Simulation summary

- ordered In0.25Al0.75P (P-43m, No. 215), La_Al defect, alloy with an ordered atomic arrangement: DFT-r2SCAN distance from the La atom to its nearest neighbour, P (charge +1) 2.75 Å, displacement of the La atom from the lattice site (charge +1) 0.46 Å, distance from the La atom to its nearest neighbour, P (charge 0) 2.78 Å, displacement of the La atom from the lattice site (charge 0) 0.08 Å